Calculated properties

reaction Ru(C2H5)Cp(CO)2* + O* → Ru(cyclo[CCHCHCHCH])(C2H5)(CO)2* + OH* on Ru(0001) precovered with 7.5 O per nm², A = 1.59 nm²; harmonic transition-state theory on rev-vdW-DF2 (remark: this method missed its lab check on clean surfaces' barriers; an adsorbed state may be short-lived; a lower minimum lies just before the saddle; may be too fast, as any rise to the separated fragments isn't counted); log10 of the forward rate constant in s⁻¹ at 200 °C, per site at unit coverages: 9.8; log10 of the forward rate constant in s⁻¹ at 300 °C, per site at unit coverages: 10.3; log10 of the forward rate constant in s⁻¹ at 400 °C, per site at unit coverages: 10.8
reaction Zn(N(CH3)2)(C2H5)* → Zn(N(CH3)2)* + C2H5* on Mo(110); harmonic transition-state theory on rev-vdW-DF2 (remark: this method missed its lab check on barriers); 200 °C forward rate constant, log10(k/s⁻¹): 8.7; 300 °C forward rate constant, log10(k/s⁻¹): 9.2; 400 °C forward rate constant, log10(k/s⁻¹): 9.5; log10 k_b (s⁻¹ per site, unit coverages) at 300 °C: 4.6; log₁₀ of the surface reaction probability per collision from the gas phase at 300 °C: 0.0
C2H4 + O → CH2CH + OH reaction with all species adsorbed on Rh(111); harmonic transition-state theory on optB88-vdW//rev-vdW-DF2 (remark: the same calculation in rev-vdW-DF2 missed its lab check on barriers); log10 of the forward rate constant in s⁻¹ at 200 °C, per site at unit coverages: -1.8; log10 of the forward rate constant in s⁻¹ at 300 °C, per site at unit coverages: 0.7; log10 of the forward rate constant in s⁻¹ at 400 °C, per site at unit coverages: 2.5; log10 k_b (s⁻¹ per site, unit coverages) at 300 °C: 3.4
scission of Al(C2H5)3I* into Al(C2H5)3* and I* on γ-TiAl(110) terminated by Al; harmonic transition-state theory on RPBE//rev-vdW-DF2 (remark: only an estimate, as no saddle converged; further bonds break past the saddle); 200 °C forward rate constant, log10(k/s⁻¹): 8.0; 300 °C forward rate constant, log10(k/s⁻¹): 8.8; 400 °C forward rate constant, log10(k/s⁻¹): 9.4; log10 k_b (s⁻¹ per site, unit coverages) at 300 °C: 11.0
elementary step Nb(CH3)* + H* → Nb* + CH4* on NbSi2(10-12) with Si termination; harmonic transition-state theory on r2SCAN+rVV10//rev-vdW-DF2 (remark: the same calculation in rev-vdW-DF2 missed its lab check on barriers; the surface itself rearranges; the saddle is only one stage's, and another may be higher; DFT didn't follow the whole path); log10 of the forward rate constant in s⁻¹ at 200 °C, per site at unit coverages: 1.9; log10 of the forward rate constant in s⁻¹ at 300 °C, per site at unit coverages: 3.7; log10 of the forward rate constant in s⁻¹ at 400 °C, per site at unit coverages: 5.0; log10 k_b (s⁻¹ per site, unit coverages) at 300 °C: 5.2
cyclo[CCCH2CHCCHCH2CH]* + * → cyclo[CCCH2CHCCCH2CH]* + H* over Ir(111); harmonic transition-state theory on optB88-vdW//rev-vdW-DF2 (remark: the same calculation in rev-vdW-DF2 missed its lab check on barriers); 200 °C forward rate constant, log10(k/s⁻¹): 6.7; 300 °C forward rate constant, log10(k/s⁻¹): 7.9; 400 °C forward rate constant, log10(k/s⁻¹): 8.7; log10 k_b (s⁻¹ per site, unit coverages) at 300 °C: 6.3
H loss from adsorbed Mo(NH3)(PF3)2 to give Mo(NH2)(PF3)2* and H* on β-Mo2N(001) with Mo/N termination; harmonic transition-state theory on RPBE//rev-vdW-DF2; 200 °C forward rate constant, log10(k/s⁻¹): 5.8; 300 °C forward rate constant, log10(k/s⁻¹): 7.0; 400 °C forward rate constant, log10(k/s⁻¹): 7.9; log10 k_b (s⁻¹ per site, unit coverages) at 300 °C: 2.4
reaction Ru(acac)2(CO)2* → Ru(acac)2(CO)* + CO* on Al-terminated RuAl(100), acac: acetylacetonate; harmonic transition-state theory on RPBE//rev-vdW-DF2 (remark: the barrier may be far too high, as the path may not begin at the reactant's lowest pose); 200 °C forward rate constant, log10(k/s⁻¹): -4.7; 300 °C forward rate constant, log10(k/s⁻¹): -1.4; 400 °C forward rate constant, log10(k/s⁻¹): 0.9; log10 k_b (s⁻¹ per site, unit coverages) at 300 °C: -14.0; log₁₀ of the surface reaction probability per collision from the gas phase at 300 °C: -10.0
W(CH3) + O → W(CH2) + OH reaction with all species adsorbed on W(110); harmonic transition-state theory on rev-vdW-DF2 (remark: this method missed its lab check on barriers); log10 of the forward rate constant in s⁻¹ at 200 °C, per site at unit coverages: -1.5; log10 of the forward rate constant in s⁻¹ at 300 °C, per site at unit coverages: 0.7; log10 of the forward rate constant in s⁻¹ at 400 °C, per site at unit coverages: 2.3; log10 k_b (s⁻¹ per site, unit coverages) at 300 °C: 9.5
dissociation of adsorbed SiCl2I2 into SiClI2* and Cl* on Si-terminated C54 TiSi2(111); harmonic transition-state theory on rev-vdW-DF2 (remark: this method missed its lab check on barriers); 200 °C forward rate constant, log10(k/s⁻¹): 5.0; 300 °C forward rate constant, log10(k/s⁻¹): 6.3; 400 °C forward rate constant, log10(k/s⁻¹): 7.2; log10 k_b (s⁻¹ per site, unit coverages) at 300 °C: -2.1; log₁₀ of the surface reaction probability per collision from the gas phase at 300 °C: -5.9
the reaction cyclo[C(CH3)(SiH)CHCHCHCH]* → cyclo[C(CH3)(Si)CHCHCHCH]* + H* on Si-terminated PtSi(011) (axes b < a < c); harmonic transition-state theory on RPBE//rev-vdW-DF2; 200 °C forward rate constant, log10(k/s⁻¹): 10.5; 300 °C forward rate constant, log10(k/s⁻¹): 11.0; 400 °C forward rate constant, log10(k/s⁻¹): 11.4; log10 k_b (s⁻¹ per site, unit coverages) at 300 °C: 6.4
the reaction SiBrI* → SiI* + Br* on Si-terminated tetragonal WSi2(112); harmonic transition-state theory on optB88-vdW//rev-vdW-DF2 (remark: the same calculation in rev-vdW-DF2 missed its lab check on barriers); 200 °C forward rate constant, log10(k/s⁻¹): 9.3; 300 °C forward rate constant, log10(k/s⁻¹): 9.8; 400 °C forward rate constant, log10(k/s⁻¹): 10.2; log10 k_b (s⁻¹ per site, unit coverages) at 300 °C: 7.0
surface reaction Co(CO)2(NO)_ads → Co(CO)2_ads + NO_ads at the Co/Si-terminated (110) surface of CoSi2; harmonic transition-state theory on rev-vdW-DF2 (remark: this method missed its lab check on barriers); 200 °C forward rate constant, log10(k/s⁻¹): 7.7; 300 °C forward rate constant, log10(k/s⁻¹): 8.6; 400 °C forward rate constant, log10(k/s⁻¹): 9.3; log10 k_b (s⁻¹ per site, unit coverages) at 300 °C: 7.1
dissociation of Ti(cyclo[CCHCHCHCH])* into Ti* and cyclo[CCHCHCHCH]* on the Al-terminated Al3Ti(110) surface; harmonic transition-state theory on RPBE//rev-vdW-DF2; 200 °C forward rate constant, log10(k/s⁻¹): -7.1; 300 °C forward rate constant, log10(k/s⁻¹): -3.5; 400 °C forward rate constant, log10(k/s⁻¹): -1.0; log10 k_b (s⁻¹ per site, unit coverages) at 300 °C: 12.0
CH3CC* → CH2CC* + H* on the Al-terminated Al3Ta(110) surface; harmonic transition-state theory on optB88-vdW//rev-vdW-DF2 (remark: the same calculation in rev-vdW-DF2 missed its lab check on barriers); 200 °C forward rate constant, log10(k/s⁻¹): -0.6; 300 °C forward rate constant, log10(k/s⁻¹): 1.7; 400 °C forward rate constant, log10(k/s⁻¹): 3.3; log10 k_b (s⁻¹ per site, unit coverages) at 300 °C: 5.5
the reaction SiClI2* → SiI2* + Cl* on Si-terminated tetragonal MoSi2(112); harmonic transition-state theory on optB88-vdW//rev-vdW-DF2 (remark: the same calculation in rev-vdW-DF2 missed its lab check on barriers; the saddle is mainly another motion than the bond's breaking); 200 °C forward rate constant, log10(k/s⁻¹): 10.1; 300 °C forward rate constant, log10(k/s⁻¹): 10.5; 400 °C forward rate constant, log10(k/s⁻¹): 10.8
decomposition of surface-bound CF2O to surface-bound CF2 and oxygen adatom on Cu(111); harmonic transition-state theory on rev-vdW-DF2 (remark: this method missed its lab check on barriers); 200 °C forward rate constant, log10(k/s⁻¹): -4.6; 300 °C forward rate constant, log10(k/s⁻¹): -2.0; 400 °C forward rate constant, log10(k/s⁻¹): -0.1; log10 k_b (s⁻¹ per site, unit coverages) at 300 °C: 10.6; log₁₀ of the surface reaction probability per collision from the gas phase at 300 °C: -15.6
H abstraction from adsorbed cyclo[C(CHCH3)CHCHCHCH] giving adsorbed cyclo[C(CHCH2)CHCHCHCH] and adsorbed H on Ru/Si-terminated CsCl-type RuSi(110); harmonic transition-state theory on rev-vdW-DF2 (remark: this method missed its lab check on barriers); 200 °C forward rate constant, log10(k/s⁻¹): 5.1; 300 °C forward rate constant, log10(k/s⁻¹): 6.4; 400 °C forward rate constant, log10(k/s⁻¹): 7.4; log10 k_b (s⁻¹ per site, unit coverages) at 300 °C: 7.0; log₁₀ of the surface reaction probability per collision from the gas phase at 300 °C: 0.0
decomposition of surface-bound CH3NC(CH3)NCH2 to surface-bound CH3NC(CH3)NCH and hydrogen adatom on Ni(111); harmonic transition-state theory on rev-vdW-DF2 (remark: this method missed its lab check on barriers); 200 °C forward rate constant, log10(k/s⁻¹): 8.6; 300 °C forward rate constant, log10(k/s⁻¹): 9.4; 400 °C forward rate constant, log10(k/s⁻¹): 10.0; log10 k_b (s⁻¹ per site, unit coverages) at 300 °C: 7.6; log₁₀ of the surface reaction probability per collision from the gas phase at 300 °C: 0.0
dissociation of adsorbed CO2 into adsorbed CO and O on the Al/Rh-terminated RhAl(110) surface; harmonic transition-state theory on RPBE//rev-vdW-DF2 (remark: the reactant is unbound in this method, so this means little); 200 °C forward rate constant, log10(k/s⁻¹): 9.7; 300 °C forward rate constant, log10(k/s⁻¹): 10.4; 400 °C forward rate constant, log10(k/s⁻¹): 10.8